Computed values

Q: What does HSE06 ΔSCF on r2SCAN geometries give for an In atom (with a share of the trapped electrons; neighbours O at 2.11, 2.17, 2.21 and 2.54 Å; nearest metal Zn at 2.73 Å; 1.75 Å from the defect) at an O vacancy holding one H (charge -1; as H on metal; the missing O was bonded to 3 In and 1 Ga; nearest metals Zn at 1.4 Å, In at 1.8 Å, In at 2.3 Å, Ga at 3.0 Å and Ga at 3.5 Å) in reduced-density amorphous InGaZnO$_4$ (ρ = 5.53 g cm⁻³) (remark: not checked against measurements; a learned potential made the glass; metals trap two of the electrons, and in HSE06 such forms are almost never as stable as charge +1; includes a lasting rearrangement of the glass; without the cell's charged background, about 0.2 eV higher per unit of positive charge)?
A: The In 3d XPS binding energy shift vs. the mean over In atoms in the defect-free film is -0.23 eV.